the Ir Σ3(112) GB with interstitial S at site 1 was studied in r2SCAN (VASP, on a learned potential's structure, coarse mesh), where its mean segregation energy ΔE_seg per point defect equals -0.856 eV.
Within r2SCAN (our DFT code, relaxing), a (11-22) grain boundary in Ru with S in hole 2 is found to have a mean segregation energy ΔE_seg per point defect of 0.0778 eV, an interfacial energy of the grain boundary of 0.844 J/m² and a GB expansion eGB of 0.867 Å.
Within PET-MAD (a learned potential), a Σ3(112) grain boundary in W with B in hole 1 and B in hole 3 and S for its roomy atom, in a 2-fold cell is found to have a mean segregation energy ΔE_seg per point defect of -1.71 eV and a GB expansion eGB of 0.913 Å.
Within r2SCAN (our DFT code, on a learned potential's structure, mesh ang: 32), a Σ17(410) grain boundary in Cu with its roomy atom taken out is found to have a mean segregation energy ΔE_seg per point defect of 0.0839 eV and an interfacial energy of the grain boundary of 1.77 J/m².
a Σ5(210) grain boundary in Ir with O in hole 1 was studied in DFT (r2SCAN), where its mean segregation energy ΔE_seg per point defect equals -1.54 eV, its interfacial energy of the grain boundary equals 0.133 J/m², its GB expansion eGB equals 0.749 Å and its RA equals 0.6723 fΩ m².
Within DFT (r2SCAN), the Σ13(510) boundary of Cu with C segregated to both interstitial position 1 and the spacious substitutional site is found to have a mean segregation energy ΔE_seg per point defect of -1.17 eV, an interfacial energy of the grain boundary of -0.194 J/m², a GB expansion eGB of 0.853 Å and a RA of 0.6731 fΩ m².
Within DFT (r2SCAN), a Σ13(134) grain boundary in Mo with its roomy atom taken out is found to have a mean segregation energy ΔE_seg per point defect of -2.49 eV, an interfacial energy of the grain boundary of 2.30 J/m², a GB expansion eGB of 0.269 Å and a RA of 0.9346 fΩ m².
a Σ11(113) grain boundary in Rh with B at interstitial site 1 and H at interstitial site 2 was studied in LDA (Quantum ESPRESSO, on a learned potential's structure), where its mean segregation energy ΔE_seg per point defect equals -0.47 eV and its interfacial energy of the grain boundary equals -0.711 J/m².
Within PET-MAD (a learned potential), form II of the molybdenum Σ = 19 (116) grain boundary with carbon occupying interstice 2 is found to have a mean segregation energy ΔE_seg per point defect of -1.98 eV, an interfacial energy of the grain boundary of 1.04 J/m² and a GB expansion eGB of 0.233 Å.
a Σ13(510) Cu grain boundary with C at interstitial site 2 and substitutional S at the tight site was studied in PET-MAD (a learned potential), where its mean segregation energy ΔE_seg per point defect equals -0.671 eV, its interfacial energy of the grain boundary equals 0.27 J/m² and its GB expansion eGB equals 0.808 Å.
Within PET-MAD (a learned potential), a Σ13(510) grain boundary in Cu with S in hole 1 and O in hole 2 and its roomy atom taken out and its tight atom taken out is found to have a mean segregation energy ΔE_seg per point defect of -0.827 eV and a GB expansion eGB of 1.29 Å.
Cu Σ5(210) GB + O_i (site 1, ×2 cell) was studied in PET-MAD (a learned potential), where its mean segregation energy ΔE_seg per point defect equals -1.09 eV and its GB expansion eGB equals 0.512 Å.
a (10-11) grain boundary in Ru with its tight atom taken out was studied in PET-MAD (a learned potential), where its mean segregation energy ΔE_seg per point defect equals -1.06 eV and its GB expansion eGB equals 0.396 Å.
Within PET-MAD (a learned potential), the Mo Σ3(112) GB with S (site 1) and C (site 2) interstitials in a 3× supercell is found to have a mean segregation energy ΔE_seg per point defect of -0.358 eV and a GB expansion eGB of 0.561 Å.
Within LDA (VASP, on a learned potential's structure), a Σ5(210) grain boundary in Rh with O in hole 1 is found to have a mean segregation energy ΔE_seg per point defect of -1.59 eV and an interfacial energy of the grain boundary of 0.0922 J/m².
a Σ5(210) grain boundary in Cu (second structure) with C at interstitial site 2 and O substituted at the loose site was studied in r2SCAN (our DFT code, on a learned potential's structure, coarse mesh), where its mean segregation energy ΔE_seg per point defect equals -0.871 eV and its interfacial energy of the grain boundary equals 0.112 J/m².
Cu Σ3(111) GB + V_Cu (loose site) + S_Cu (tight site) in a 3× cell was studied in PET-MAD (a learned potential, grain ang: 16, relaxed ang: 12), where its mean segregation energy ΔE_seg per point defect equals -0.207 eV, its interfacial energy of the grain boundary equals 0.763 J/m² and its GB expansion eGB equals 1.39 Å.
a Σ7 twist (111) grain boundary in Cu with Si in hole 3 and its tight atom taken out was studied in PET-MAD (a learned potential), where its mean segregation energy ΔE_seg per point defect equals -0.624 eV, its interfacial energy of the grain boundary equals 0.345 J/m² and its GB expansion eGB equals 0.411 Å.
the Ir Σ3(112) GB with interstitial Cl at site 1 was studied in PET-MAD (a learned potential), where its mean segregation energy ΔE_seg per point defect equals -2.27 eV and its GB expansion eGB equals 1.56 Å.
a Σ5(210) CSL boundary in Co decorated with C at interstice no. 1 was studied in PET-OMATPES (a learned potential), where its mean segregation energy ΔE_seg per point defect equals -0.78 eV, its interfacial energy of the grain boundary equals 0.591 J/m² and its GB expansion eGB equals 0.354 Å.
Within r2SCAN (our DFT code, on a learned potential's structure, coarse mesh), a Σ3 twist (110) grain boundary in Mo with S for its tight atom is found to have a mean segregation energy ΔE_seg per point defect of -0.938 eV.
Mo Σ11(332) GB + O (interstitial, site 1) was studied in DFT (r2SCAN), where its mean segregation energy ΔE_seg per point defect equals -2.45 eV, its GB expansion eGB equals 0.406 Å and its RA equals 1.066 fΩ m².
the Ru (10-11) GB with interstitial C (site 1) and a host vacancy (loose site) was studied in PET-MAD (a learned potential), where its mean segregation energy ΔE_seg per point defect equals -0.345 eV and its GB expansion eGB equals 1.04 Å.
a Σ27(115) grain boundary in Co with its tight atom taken out was studied in PET-MAD (a learned potential), where its mean segregation energy ΔE_seg per point defect equals -1.87 eV, its interfacial energy of the grain boundary equals 1.21 J/m² and its GB expansion eGB equals 0.193 Å.